{"compound": "BaP₃", "space_group": "P2₁/c, monoclinic", "method": "r2SCAN+rVV10", "electron density of states mass [m_e]": 2.8, "effective density of conduction states at 300 K [per cm³]": 1.2e+20, "distance to the next conduction band [eV]": 0.00, "hole mass [m_e]": 1.2, "hole density of states mass [m_e]": 2.2, "effective density of valence states at 300 K [per cm³]": 8.2e+19}
{"compound": "TlPdGd", "space_group": "P6̄2m, hexagonal", "method": "r²SCAN", "colour CIELAB (L*)": 76, "colour CIELAB (a*)": 4, "colour CIELAB (b*)": 1, "colour CIELAB (C*)": 4}
{"compound": "TaFeCoIn", "space_group": "F-43m", "method": "r²SCAN", "magnetic moment [μB/atom]": 0.0}
{"compound": "C₁₈H₁₃N₃O", "space_group": "P1̄, triclinic", "method": "r2SCAN+rVV10", "volume [Å³/atom]": 9}